Simulation summary

amorphous InGaZnO4 cooled from the melt at 3 K/ps, O atom (bonded to 2 In and 2 Ga; 3.24 Å from the defect) at an O vacancy (charge +2; the missing O was bonded to 3 In; nearest metals In at 2.2 Å, In at 2.3 Å, In at 2.4 Å, Zn at 2.8 Å and Ga at 3.4 Å) by r2SCAN meta-GGA (remark: such values missed their lab check; a learned potential made the glass; includes a lasting rearrangement of the glass) => electric quadrupole coupling constant C_Q of the O-17 nucleus -1.94 MHz, EFG asymmetry parameter η 0.88